Simulation summary

Crystal & Space group & Theory & Remark & Result \\
\hline
trigonal C$_{3}$Hf$_{2}$Ta & P-3m1 & DFT (r2SCAN) & - & K$_{0}$ 277 GPa \\
orthorhombic Al$_{3}$PSe$_{3}$ & Pmm2 & r2SCAN+rVV10 & - & modulus of rigidity (G) 29 GPa; E-modulus 74 GPa \\
tetragonal HoIO & P4/nmm & hybrid DFT (HSE06) & 4f levels left out & calculated E$_{g}$ (direct) 4.74 eV; calculated E$_{g}$ (with SOC) 4.17 eV \\
Cs4PdTe2Br2 & Cmmm & r2SCAN+rVV10 & - & modulus of rigidity (G) 8 GPa; E-modulus 22 GPa \\
CuHf3S6 & P-31m & DFT (r2SCAN) & - & enthalpy of formation -1.55 eV/atom \\
monoclinic LaNO$_{4}$SiTh & P2$_{1}$/c & DFT (r2SCAN) & - & calculated density 6.83 g/cm^3; energy relative to competing phases 199 meV/atom; cohesive energy E$_{c}$ 6.98 eV/atom \\
trigonal WSeS (tungsten sulfoselenide) & P-3m1 & r2SCAN+rVV10 & - & magnetic moment 0.00 μ_B/atom \\
tetragonal TeTh$_{3}$ & P4/nmm & DFT (r2SCAN) & - & calculated density 10.65 g/cm^3; energy relative to competing phases 170 meV/atom; cohesive energy E$_{c}$ 5.47 eV/atom; DOS at the Fermi level 1.29 per eV per atom \\